Computed values

Crystal	Symmetry	Case	Theory	Remark	Formation energy [eV]
HfTi$_{2}$N$_{4}$	Cmcm, No. 63	neutral interstitial He ($\mathrm{He_{i}}$), 42-atom cell, from the pure elements	GGA-PBEsol	-	3.6
Hf$_{2}$AsP	R3m, No. 160	neutral As-site vacancy ($\mathrm{V_{As}}$), 52-atom cell, from the pure elements	r2SCAN+SOC	doubtful: it includes the strain energy of another functional's geometry	4.0
Nb6WIr	Amm2	neutral W-on-Ir antisite, 32-atom cell, from the pure elements	HSE	doubtful: it includes the strain energy of another functional's geometry	1.9
AlNbCN	P3m1, No. 156	neutral Nb-site vacancy ($\mathrm{V_{Nb}}$) (next to 4 C), 36-atom cell, from the pure elements	HSE	doubtful: it includes the strain energy of another functional's geometry	6.7
La$_{5}$PdCu$_{2}$	Fmmm, No. 69	neutral Pd-site vacancy ($\mathrm{V_{Pd}}$), 32-atom cell, from the pure elements	r²SCAN	-	2.2
Ti$_{4}$GeC$_{2}$P	P$\bar{6}$m2, No. 187	neutral C self-interstitial ($\mathrm{C_{i}}$), 32-atom cell, from the pure elements	SevenNet-0 (machine-learned potential)	-	2.1
TiNb$_{5}$C$_{3}$	R3, No. 146	neutral Nb-site vacancy ($\mathrm{V_{Nb}}$) (site 3 of 3), 36-atom cell, from the pure elements	GGA-PBEsol	-	5.1
Sr$_{2}$Pd$_{3}$Ge	R$\bar{3}$m, No. 166	neutral Sr-site vacancy ($\mathrm{V_{Sr}}$), 24-atom cell, from the pure elements	SevenNet-0 (machine-learned potential)	-	1.1
Nb$_{3}$V$_{2}$N$_{5}$	P$\bar{6}$m2, No. 187	neutral Nb-site vacancy ($\mathrm{v_{Nb}}$) (site 1 of 2), 40-atom cell, from the pure elements	mBEEF	doubtful: it includes the strain energy of another functional's geometry	3.6
FeIr6Pt	P4/mmm	neutral Ir vacancy (next to 8 Ir and 4 Pt), 32-atom cell, from the pure elements	r2SCAN+rVV10	-	1.2
HfI4	P-1	neutral Hf vacancy, 30-atom cell, Hf-rich	GGA-PBEsol	doubtful: it includes the strain energy of another functional's geometry	5.5
ScInN$_{2}$	P4mm, No. 99	neutral In-site vacancy ($\mathrm{V_{In}}$) (site 1 of 3), 48-atom cell, from the pure elements	r²SCAN	doubtful: the cells may be in different spin or electronic states, so their differences needn't come from the stated change	4.8